We ran r2SCAN meta-GGA on a Si vacancy near the interface of SiO2 on Si(001) (model 3) (4.9 Å into the Si from interface 1, at a site bonded to 4 Si) (remark: one site in one model; a nearby site is lower; a lower state of another sort isn't counted; a broken-symmetry spin state; the same calculation in HSE06 missed its lab check) and found that its effective U for charge state +1 is 0.28 eV, its effective U for charge state 0 is 0.69 eV and its effective U for charge state -1 is -0.33 eV.
We ran HISS on oxygen interstitial close to the amorphous Al2O3/amorphous InGaZnO4 interface (0.9 Å from interface 2 in a-Al2O3, bonded to 2 O for q = +2 and to 3 Al for q = -2) (remark: one site in one model; not converged with the cell's size; its depth differs with its charge; the same calculation in HSE06 missed its lab check) and found that its effective U for charge state +1 is 1.21 eV and its effective U for charge state 0 is 1.54 eV.
When H interstitial close to the Si(001)/HfSiO4 interface (0.6 Å into the Si from interface 1, the upper (001) face of Si against HfSiO4, bonded to 1 O at charge +1, bonded to 2 Hf at charge -1) is calculated with HISS (remark: one site in one model; its depth differs with its charge; the same calculation in HSE06 missed its lab check), the effective U for charge state 0 is -1.80 eV.
We ran r2SCAN meta-GGA on interstitial C near the interface of SiO2 on 4H-SiC(1-100) (5.1 Å into the amorphous SiO2 from interface 2, bonded to 1 O + 1 Si at charge +2, bonded to 1 O + 2 Si at charge -2) (remark: one site in one model; includes a wider rearrangement of the stack; the defect moves or rebonds away from this site; not converged with the cell's size; the same calculation in HSE06 missed its lab check) and found that its effective U for charge state +1 is 0.00 eV.
We ran r2SCAN meta-GGA on near-interface V_Si in a SiO2/Si0.75Ge0.25(001) stack (Si0.75Ge0.25 strained to Si) (z = 0.9 Å into Si0.75Ge0.25, with z = 0 at interface 1, site surrounded by 2 O and 2 Si nearest neighbours) (remark: one site in one model; the defect moves or rebonds away from this site; includes a wider rearrangement of the stack; its rebonding leaves an atom further out short of a bond; not converged with the cell's size; the same calculation in HSE06 missed its lab check) and found that its effective U for charge state -1 is 0.38 eV.
We ran HSE06 hybrid DFT on oxygen interstitial close to the amorphous HfO2/amorphous InGaZnO4 interface (amorphous InGaZnO4 side of interface no. 2, distance 5.9 Å, bonding environment (1 In, 1 O, 1 Zn) for q = 0 and (1 Ga, 1 In, 1 Zn) for q = -2) (remark: one site in one model; its depth differs with its charge; this method missed its lab check) and found that its effective U for charge state -1 is -0.98 eV.
When the oxygen vacancy near the interface between Al2O3 and As-terminated In0.5Ga0.5As(001) (1.8 Å into amorphous Al2O3 from interface 1, the upper As-terminated In0.5Ga0.5As(001) face against Al2O3, site bonded to 4 Al) is calculated with r2SCAN meta-GGA (remark: one site in one model; the carrier is trapped on other atoms nearby; the same calculation in HSE06 missed its lab check), the effective U for charge state 0 is 1.40 eV.
When Sc on Hf's site near the interface of amorphous HfO2 on amorphous InGaZn4O7 (0.7 Å into the amorphous HfO2 from interface 1, at a site bonded to 5 O) is calculated with HISS (remark: one site in one model; involves a charge at which the stack's own anions bond to each other; the same calculation in HSE06 missed its lab check), the effective U for charge state 0 is -0.19 eV.